{"compound": "amorphous InGaZnO4", "system": "H atom (neighbours Ga at 1.54 Å (which has 3 O); nearest O at 2.60 and 2.72 Å; H at 2.24 Å) at an O vacancy holding two H (charge 0; as two H on metals; the missing O was bonded to 2 In and 1 Ga; nearest metals In at 2.0 Å, Ga at 2.0 Å, In at 2.9 Å, Ga at 3.6 Å and Ga at 3.9 Å)", "method": "LAK on r2SCAN geometries", "remark": "such values missed their lab check, which had only other elements; a learned potential made the glass; includes a lasting rearrangement of the glass", "²H C_Q [MHz]": 0.085, "η (EFG)": 0.11}
{"compound": "ScCp2Cl adsorbed on Sc/Si-terminated ScSi(010) (axes c < a < b)", "method": "rev-vdW-DF2", "remark": "this method missed its lab check on binding energies", "harmonic Gibbs free energy of adsorption at 10 Pa and 200 °C [eV]": -1.06, "harmonic Gibbs free energy of adsorption at 10 Pa and 300 °C [eV]": -0.76, "harmonic Gibbs free energy of adsorption at 10 Pa and 400 °C [eV]": -0.48}
{"compound": "gaseous Ta(NEt2)5", "method": "PBE0-D3(BJ)", "permanent dipole moment [D]": 0.42, "HOMO energy, E_HOMO [eV]": -5.27, "theoretical ΔE_HOMO-LUMO [eV]": 5.03, "E_ZPVE [kJ/mol]": 1830.6, "entropy at 298 K and standard pressure [J/(mol K)]": 889, "wavenumber of the strongest IR-active mode in the harmonic approximation [cm^-1]": 1043}
{"compound": "polar orthorhombic (Pca21) ZrO2 with La on 3.12% of the cation sites, Gd on 3.12% of the cation sites and compensating vacancies on 1.56% of the O sites", "system": "stress-free, one quasi-random Zr30LaGdO63 cell, uniform polarization reversal with oxygen crossing the cation planes, through Pbcm", "method": "r2SCAN+rVV10", "remark": "this method missed its lab check; real films switch at far lower fields", "E_c,int from the path's maximum slope, forward direction [MV/cm]": 14.0, "intrinsic coercive field from the maximum slope of the switching path, backward [MV/cm]": 14.5}
{"compound": "211 MAX phase Ti2AlC", "system": "r2SCAN lattice parameters and atomic positions", "method": "LAK + Boltzmann transport with a constant mean free path", "remark": "the same calculation in r2SCAN missed its lab check; so anisotropic that a polycrystal's value can lie far from the mean", "ordinary R_H at 295 K (H ∥ a, low-field limit, negative if electron-like) [×10⁻¹⁰ m³/C]": -3.09, "low-field ordinary Hall coefficient R_H at 295 K for B ∥ c [×10⁻¹⁰ m³/C]": 2.10, "orientationally averaged weak-field ordinary Hall coefficient at 295 K [×10⁻¹⁰ m³/C]": -1.36}
{"compound": "clean Ru(0001) surface", "system": "intact adsorbed ZrCl4, 0.99 nm⁻² coverage", "method": "r2SCAN on r2SCAN+rVV10 geometries", "work function (WF) of the surface with the adsorbed species [eV]": 4.62}
{"compound": "substitutional F at the Al site 2.2 Å below the Al/Rh-terminated RhAl(110) surface", "system": "F does not stay on-site when relaxed", "method": "rev-vdW-DF2", "vertical offset of F above the highest atoms of the clean substrate [Å]": -1.02, "F displacement from the ideal lattice site [Å]": 1.54, "closest fluorine–aluminum contact distance [Å]": 1.82, "Bader net atomic charge Q(F) [e]": -0.86, "maximum host-atom displacement [Å]": 0.34}
{"compound": "monoclinic hafnia", "space_group": "No. 14", "system": "Ti interstitial, ground-state configuration in each charge state", "method": "HSE06", "remark": "not checked against measurements", "relaxation volume for q = +4, E_F at the VBM [Å3]": 13.4, "defect relaxation volume in charge state +4 at E_F = E_CBM [Å3]": 13.7, "slope of defect formation energy vs. (001) biaxial tensile strain, charge state +4, Fermi level at VBM [meV/%]": -169, "dE_f/dε (uniaxial stress ∥ [100], tensile ε > 0, q = +4, E_F = E_VBM) [meV/%]": 7}
{"compound": "Ta–Au pair (neutral atoms, isolated)", "system": "energies in the center-of-mass system, collision at zero impact parameter, lowest state found", "method": "scalar-relativistic Hartree-Fock", "remark": "not checked against measurements", "turning-point distance for a collision energy of 1000 eV [Å]": 0.771, "turning-point distance for a collision energy of 3000 eV [Å]": 0.584}
{"compound": "O-terminated TiN(111) with 1 ML O on the sites of the next N layer and H on 1/3 of the O atoms", "system": "HfCl4 adsorbed on a full inhibitor layer of trimethoxy(propyl)silane (bound by Si(nPr)(OMe)3 + H* → SiC5H13O2* + CH4O; 1.8 per nm²), slab cell with a surface area of 1.62 nm²", "method": "transition-state theory on optB88-vdW//r2SCAN+rVV10", "remark": "not checked against measurements; with estimated vibrations", "activation energy for molecular desorption from the Arrhenius equation at 250 °C [eV]": 0.65, "log10(k_des/s⁻¹) for molecular desorption at 150 °C": 8.7, "log10(k_des/s⁻¹) for molecular desorption at 250 °C": 10.2, "log10(k_des/s⁻¹) for molecular desorption at 350 °C": 11.2}
{"compound": "gaseous Co(OH2)", "system": "name: aquacobalt", "method": "ωB97M-V//ωB97X-D3(BJ)", "remark": "not checked against measurements; an electronic state is unsure", "first adiabatic ionization energy [eV]": 6.17}
{"compound": "Si(100)-(2×1) with a monolayer of hydrogen (one H on every dimerized Si)", "system": "reaction Si-H* + SiMe3(NHSiMe3) → Si-SiMe3* + SiMe3(NH2) (ligand exchange on a hydrogen-ended surface), lateral cell size 1.18 nm²", "method": "rev-vdW-DF2//r2SCAN+rVV10", "remark": "not checked against measurements", "energy of adsorption of the unreacted species (exothermic taken as negative) [eV]": -0.52, "overall reaction energy ΔE (isolated reactants → isolated products) [eV]": 0.18, "reaction energy from isolated reactants to adsorbed products (before desorption) [eV]": -0.21, "E_des of the gas-phase product [eV]": 0.39}
{"compound": "clean Mo(110) surface", "system": "reaction [C5H14NSi]* + Mo(MeCp)(CO)2(NO) → MeCp* + [C5H14NSi]Mo(CO)2(NO)* (Mo(MeCp)(CO)2(NO) = dicarbonyl(methylcyclopentadienyl)(nitrosyl)molybdenum) at a full inhibitor layer of (dimethylamino)trimethylsilane (bound by SiMe3(NMe2) → SiC5H14N* + ½ H2; 2.0 per nm²), 1.54 nm² supercell, gas pressure 10 Pa", "method": "transition-state theory on rev-vdW-DF2//r2SCAN+rVV10", "remark": "not checked against measurements; from a constrained structure, not a true saddle; the product can fall back, so it assumes a further step that takes 1 s; with estimated vibrations", "log10 of the site-normalized net reaction rate in s⁻¹ at 150 °C, with competing channels neglected": -30.5, "log10 of the site-normalized net reaction rate in s⁻¹ at 250 °C, with competing channels neglected": -28.1, "log10 of the site-normalized net reaction rate in s⁻¹ at 350 °C, with competing channels neglected": -26.4}
{"compound": "ordered Ga0.125Al0.875N", "space_group": "No. 8", "system": "H at the N position, ordered alloy, 4b site with 3 Al and 1 Ga nearest neighbors at an average distance of 1.90 Å", "method": "r2SCAN with HSE06 band edges", "remark": "a further charge may be stable", "highest stable charge q [e]": 2}
{"compound": "dititanium nitride (Ti2N)", "space_group": "No. 136", "system": "C trapped at a vacancy of N, carbon with 6 Ti in its first coordination shell", "method": "r2SCAN", "closest C-Ti contact [Å]": 2.09, "off-center displacement of C from the vacancy at the nearest ideal N site [Å]": 0.00}
{"compound": "In-Ga-Zn oxide (amorphous, 3:1:1 metal atomic ratio)", "system": "O atom (bonded to 3 In; 3.94 Å from the defect) at an O vacancy (charge +2; the missing O was bonded to 2 In and 2 Zn; nearest metals In at 2.0 Å, Zn at 2.3 Å, Zn at 2.3 Å, In at 3.0 Å and Zn at 3.4 Å)", "method": "r2SCAN", "remark": "not checked against measurements; a learned potential made the glass; includes a lasting rearrangement of the glass; without the cell's charged background, about 0.2 eV higher per unit of positive charge; with the core hole its sign may differ", "initial-state contribution to the O 1s binding energy shift from the average over O atoms in the defect-free film [eV]": 0.00, "defect-induced initial-state shift in the O 1s binding energy of the same atom [eV]": 0.12}
{"compound": "α-quartz SiO2", "space_group": "P3221", "system": "Al on Si's site next to As on Si's site, charge +1, spin 1/2, about C1 symmetry, nucleus: O with 2 Si at 1.60 to 1.63 Å, 2.62 Å from the atom with the most spin", "method": "PBEsol on HSE06 geometries", "remark": "HSE06, which gave the structure, may spread the hole too far", "isotropic hyperfine interaction with the oxygen-17 nucleus [MHz]": -0.87, "anisotropic ¹⁷O hyperfine coupling constant b (A∥ = a + 2b) [MHz]": -5.33, "nuclear quadrupole coupling constant of ¹⁷O [MHz]": -4.68, "spin density integrated over the atom's Voronoi cell [electrons]": 0.032}
{"compound": "oxygen vacancy in 2:1:1 amorphous In-Ga-Zn oxide (In:Ga:Zn cation ratio)", "system": "171-atom supercell, sample 2", "method": "HISS", "remark": "a learned potential made the glass; not checked against measurements; corrected for the glass's own relaxation", "+2/0 transition level depth below the conduction band edge, from the global-minimum site of each charge state [eV]": -0.03}
{"compound": "aluminum nitride (AlN)", "system": "Zn interstitial, direction-averaged, q = +2, n_def = 1e20 cm⁻³, carrier-phonon scattering not included", "method": "r2SCAN + T-matrix and Boltzmann transport", "remark": "this method missed its lab check on dopants that give free carriers; the defect's scattering is probably a little low", "κ_L (300 K, massless defect, IFC perturbation only) [W/m·K]": 174}
{"compound": "Si0.5Ge0.5(100)-(2×1), with one H on each dimer atom", "system": "band of the Si-H stretch of SiH bonded to two Ge and Si (one mode per cell) at the reacting site before the step Si-H* + MoO2Cl2 → Si-MoO2Cl* + HCl, 1.2 nm² cell", "method": "r2SCAN+rVV10", "remark": "not checked against measurements; this method's intensities are noisy on Si and Ge, and weak ones by twofold or more; one random arrangement of the alloy", "infrared intensity I_⊥ (per cell, field perpendicular to the surface plane) [km/mol]": 17}
{"compound": "reaction 1/2 [CoCl2]2(g) + H2(g) → Co(s) + 2 HCl(g)", "method": "optB88-vdW//rev-vdW-DF2", "remark": "this method missed its lab check, putting depositions too far uphill", "ΔE_elec of reaction [eV]": -0.54, "reaction free energy at 200 °C with each gas at 1 bar [eV]": -0.73, "reaction free energy at 300 °C with each gas at 1 bar [eV]": -0.77, "reaction free energy at 400 °C with each gas at 1 bar [eV]": -0.81}
{"compound": "gaseous RuMeCl", "system": "name: chloro(methyl)ruthenium", "method": "r2SCAN-D4//ωB97X-D3(BJ)", "remark": "a ground state's spin is unsure", "electronic energy of the S = 1 state relative to the S = 2 state [eV]": 0.15}
{"compound": "MnP-type nickel monosilicide", "space_group": "No. 62", "system": "Mn at the Ni position", "method": "RPBE", "remark": "not checked against measurements", "lowest principal elastic dipole moment (positive sign: defect expands the lattice) [eV]": -1.5, "intermediate eigenvalue of the elastic dipole tensor (positive for lattice expansion) [eV]": 0.2, "maximum eigenvalue of the elastic dipole tensor P_ij (positive = expansive) [eV]": 3.2}
{"compound": "heavily doped Ge (Fd-3m) with P substituting for 0.463% of the host atoms (2.0×10²⁰ cm⁻³)", "system": "periodic charge-neutral doping, pristine r2SCAN lattice constants, SOC not included, using the L-valley conduction band edge", "method": "r2SCAN", "remark": "the same calculation in HSE06 missed its lab check", "ΔE_BM (pristine host, rigid-band model, equal electron density) [eV]": 0.300, "rigid-band conductivity effective mass of the pure host at the same free-electron density [mₑ]": 0.135, "unscreened free-carrier plasma energy from rigid filling of the undoped host's conduction bands to the same electron concentration [eV]": 1.44}